NaLiTa2O6 in R3
functional: DFT (PBEsol)
remark: doubtful: it includes the strain energy of another functional's geometry
enthalpy of formation: -2.7 eV per atom

rubidium trifluorocadmate in Pm-3m
functional: TPSS
calculated band gap E_g: 3.5 eV

CoAsP in P2_1
functional: PET-OMat-S (machine-learned potential)
wavenumber of the lowest-lying optical phonon at the Brillouin zone centre (negative if imaginary): 116.1 cm^-1

Al2MnCu in P4/mmm
functional: DFT (PBEsol)
magnetic moment: 0.6 Bohr magnetons per atom